Computed values

LDA predicts that rhombohedral As3Sb (R3m, no. 160) (remark: doubtful: the cell and its end members may not have kept one structure) has a ΔE_mix vs. R-3m Sb and R-3m As of 12.51 meV atom⁻¹.
rev-vdW-DF2 gives a substitutional Nb impurity at the Ti site (Nb_Ti) in monoclinic S4SnTi (P2/m, no. 10) (1 out of 4) (remark: doubtful: the average over energy may be far from the value at the Fermi level itself, and can even change the other way) a density of electronic states g(E) within roughly 0.4 eV on either side of the Fermi level of 0.242 states/eV per atom.
PBEsol predicts that a substitutional Al impurity at the Ge site (Al_Ge) (site 5 of 5) in rhombohedral Ge5Si9 (R3m, no. 160) (1 out of 15) has an a-axis lattice constant of 3.895 Å, a cell length c of 66.98 Å, an average of the 4 shortest interatomic distances from the doping site of 2.436 Å and a per-atom volume change ΔV/V_0 of 0.165 %.
EAM (force field) predicts that orthorhombic Fe2PdPt (Cmmm, no. 65) has a bulk modulus B_0 of 194 GPa.
PET-OMAD-S (machine-learned potential) predicts that monoclinic As3Ga4InSb2 (Cm, no. 8) has a V/N of 26.0 A^3/atom.
PBE gives GaInAsSb (R3m) a calculated highest occupied to lowest unoccupied eigenvalue gap of 0.000 eV.
vdW-DF-cx predicts that a two-dimensional (2D) nanosheet of gamma-indium monoselenide (thickness 1 layer) has an ionization potential (IP) of 6.01 eV.
r²SCAN+rVV10 gives orthorhombic Al2As3Ga (Cmc21, no. 36) an enthalpy of formation of -0.54 eV per atom.
r²SCAN predicts that a (100) slab of orthorhombic CoPd (Pmmn, no. 59) (9.2 Å slab) (remark: doubtful: it includes the strain energy of another functional's geometry) has a surface energy of 1.79 J/m2.
PET-OMat-S (machine-learned potential) predicts that a (100) slab of orthorhombic NiSi2Zr (Pmn21, no. 31) (7.7 Å slab) has a surface energy of 1.38 J/m2.
PBEsol predicts that a (110) slab of beta-yttrium disilicate (C2/m, no. 12) (10.7 Å slab) has an ionization potential (IP) of 6.37 eV.
PBE gives a (001) slab of gamma-NOTa (19.3 Å slab) a CBM depth below vacuum of 4.34 eV.